First-principles data

AuZnIn [F-43m]; SG4; calculated band gap Eg: 0.00 eV
tetragonal Ru-Ga-Al compound Ru2GaAl [P4/mmm, no. 123]; GGA-PBEsol; incompressibility: 225 GPa
Sr4NiPtCu2P4 [Imm2]; r²SCAN (remark: without LO-TO splitting); ω_max(Γ): 320 cm⁻¹
cubic Y3AlO (yttrium aluminum oxide) [Pm-3m, no. 221]; LDA; density of states N(E) averaged over approximately EF ± 0.4 eV: 0.593 states/eV per atom
Pb5SnS5Te [P3m1]; WC; calculated band gap Eg: 0.00 eV
tetragonal MgC2 (magnesium acetylide) [P42/mnm, no. 136]; r²SCAN; calculated band gap Eg: 2.91 eV
orthorhombic GeSi9 [Imm2, no. 44]; r2SCAN0; calculated band gap Eg: 1.79 eV
orthorhombic As2SiO5 [Cmc21, no. 36]; r²SCAN; E_form: -1.85 eV atom⁻¹
tetragonal Nb-Au compound Nb2Au [I4/mcm, no. 140]; GGA-PBEsol (remark: without LO-TO splitting); ω_max(Γ): 265 cm⁻¹
Ga8TeSe7 [P3m1]; HSE06+D3(BJ); calculated Eg^dir: 1.475 eV
ScInN2 [C2/m]; mBEEF (remark: doubtful); hole eff. mass (directional harmonic avg.): 0.611 m_e
cubic V-Cu compound VCu3 [Pm-3m, no. 221]; HSE12 (remark: without LO-TO splitting); ω_max(Γ): 245 cm⁻¹
orthorhombic Sc2ZrS4 (scandium zirconium sulfide) [Cmmm, no. 65]; rVV10; calculated band gap Eg: 0.00 eV
triclinic BaAu2SiTe3Se [P1, no. 1], +1.6% [100] uniaxial strain, lateral dimensions fixed; DD-r2SCANH; calculated band gap Eg: 1.78 eV
orthorhombic AlIn3O4 (aluminum indium oxide) [Amm2, no. 38]; HSE; average bond length from Al to its 4 closest atoms: 1.889 Å
trigonal GaAl5SbAs5 [P3m1, no. 156]; SevenNet-l3i5 (machine-learned potential); atomic volume: 24.7 Å³ per atom
orthorhombic HHgOF [Pnma, no. 62]; TPSS; effective mass of electrons: 0.45 m_e
tetragonal Ru-Ir-Ni-Al compound Ru2IrNi2Al5 [P4mm, no. 99], ε_[100] = +3%, uniaxial; HSE; density of states N(E) averaged over approximately EF ± 0.2 eV: 0.266 states/eV per atom
cubic Hf-Zr-Zn compound HfZrZn2 [Fm-3m, no. 225]; r²SCAN; atomic volume: 18.0 Å³ per atom
rhombohedral ScZn2SbS6 [R3, no. 146]; SCAN+rVV10; hole eff. mass (directional harmonic avg.): 0.837 m_e
triclinic Ba2Se2S [P-1, no. 2]; AFQMC; cohesive energy Ec: 4.184 eV atom⁻¹
hexagonal Li-Ba-Cu-Bi compound LiBa2CuBi2 [P-6m2, no. 187]; PET-MAD-S 1.6+D3(BJ) (machine-learned potential); polycrystalline shear modulus in the Voigt-Reuss-Hill approximation: 21.88 GPa; Young's modulus (Voigt–Reuss–Hill average): 53.90 GPa; stiffness matrix element C11: 71.26 GPa; stiffness matrix element C12: 15.10 GPa; stiffness matrix element C13: 23.67 GPa; stiffness matrix element C33: 40.58 GPa
alpha-TiPd, biaxial ε∥ = +1.2%, (100) plane; BEEF-vdW; lowest q = 0 optical phonon frequency ν_opt (minus sign if imaginary): 68.00 cm⁻¹
rhombohedral GaAlB3N5 [R3m, no. 160], biaxial ε∥ = +0.75%, (0001) plane; SevenNet-l3i5 (machine-learned potential); strain energy: 1.693 meV atom⁻¹; mean in-plane stress σ∥ (positive = tensile): 4.472 GPa
rhombohedral SrZn2TeO6 [R-3, no. 148]; GW (G0W0@HSE06); calculated Eg^dir: 5.360 eV
tetragonal K2CdSnO4 (potassium cadmium tin oxide) [I-4, no. 82]; r²SCAN; atomic volume: 18.0 Å³ per atom
rhombohedral KYS2 (potassium yttrium sulfide) [R-3m, no. 166], biaxial ε∥ = +2%, (11-20) plane; HSE; lowest q = 0 optical phonon frequency ν_opt (minus sign if imaginary): 89.79 cm⁻¹
tetragonal AgGaI4 (silver gallium iodide) [I-4, no. 82]; GGA-PBEsol (remark: without LO-TO splitting); ω_max(Γ): 213 cm⁻¹
AuGeAs2 [C2/m], +2% biaxial strain in the (100) plane; HSE; atomic volume: 20.9 Å³ per atom
tetragonal Ag2InGaSe4 (silver indium gallium selenide) [I-42m, no. 121]; SevenNet-l3i5 (machine-learned potential) (remark: without LO-TO splitting); ω_max(Γ): 220 cm⁻¹
orthorhombic Na2LiTlI4 (sodium lithium thallium iodide) [Cmmm, no. 65], biaxial ε∥ = -0.5%, (010) plane; GGA-PBEsol; calculated Eg^dir: 3.154 eV
tetragonal Ca-Pt-Al compound CaPtAl3 [I4mm, no. 107]; TPSS; density of states N(E) averaged over approximately EF ± 0.2 eV: 0.421 states/eV per atom